First-principles data

[r²SCAN] TiBH (R3̄m, no. 166): average surface energy of the equilibrium crystal shape = 1.85 J/m^2, fraction of the Wulff shape covered by the predominant {hkl} family = 47 %, flatness of the Wulff construction = 2.23, elongation of the equilibrium crystal habit = 1, sphericity of the Wulff shape = 0.81, nanoparticle formation energy (size 5 nm) = -0.684 eV atom⁻¹